formula; space group; system; functional; remark; result
cubic Ga5Sc3O12; Ia-3d; vanadium at the Sc position; r2SCAN, against HSE06's band edges; -; "defect donor level below the conduction band edge 3.42 eV; defect acceptor level above the valence band edge 4.39 eV; deepest defect energy level (above the VBM or below the CBM, whichever is closer) 2.03 eV"
TlYSe2; R-3m; -; HSE06; -; calculated smallest valence-to-conduction band separation at the same k-point 2.58 eV
tetragonal SnCdTl2Te4; I-42m; -; HSE06+D3; -; "calculated smallest valence-to-conduction band separation at the same k-point 0.66 eV; calculated electronic band gap E_g with SOC included 0.38 eV; volumetric mass density 7.81 g/cm^3; energy above the lowest-energy combination of other phases -23 meV per atom"
triclinic Nb4Cu8Y3Sr8SiO32; P1; -; r2SCAN; -; "volumetric mass density 5.72 g/cm^3; energy above the lowest-energy combination of other phases 112 meV per atom; E_coh per atom 5.72 eV atom⁻¹; D(E_F) 0.07 per eV per atom"
monoclinic ordered MgGeAs1.5P0.5; C2; -; r2SCAN+rVV10; -; "shear modulus μ 30 GPa; Young modulus 78 GPa"
Zr3N; P63/mmc; (20-23) surface; r2SCAN; -; specific surface energy 1.9 J m-2
cubic titanium orthosilicate; F-43m; -; HSE06; -; "calculated smallest valence-to-conduction band separation at the same k-point 6.20 eV; volumetric mass density 1.91 g/cm^3; energy above the lowest-energy combination of other phases 36 meV per atom"
MnAl3; P-6m2; (11-20) surface; r2SCAN; -; specific surface energy 1.4 J m-2
cubic GaLa3O; Pm-3m; (1 1 0) facet; r2SCAN+rVV10; -; specific surface energy 1.1 J m-2
rhombohedral Bi2Pt2Pd; R-3m; -; r2SCAN; -; volume per atom 21 Å³ per atom
hexagonal HeNb10Si6; P-62m; non-spin-polarized; r2SCAN; -; E_f -0.5 eV atom⁻¹
monoclinic Pb6Se5; C2/m; -; HSE06 with spin-orbit coupling; -; calculated energy band gap 0.0 eV
SrPdSi; P213; -; RPBE; -; DFT (RPBE) adsorption energy for H* -0.36 eV
tetragonal platinum(II) sulfide; P42/m; F interstitial (F_i); a hydrogen-like model (on r2SCAN's band mass); a hydrogen-like estimate; "defect donor level below the conduction band edge 0.04 eV; deepest defect energy level (above the VBM or below the CBM, whichever is closer) 0.04 eV"
monoclinic ZnCo2B; C2/m; -; PBEsol; -; bulk modulus K 203 GPa
tetragonal Pd4CaGe2; P42/mnm; (2 1 1) facet; r2SCAN; -; specific surface energy 1.2 J m-2